Task: estimate the DFT-LDA result for K2CuBr4 [P4/mmm, No. 123] (remark: doubtful).
Answer: DOS within ~0.2 eV of E_F 0.365 states/eV per atom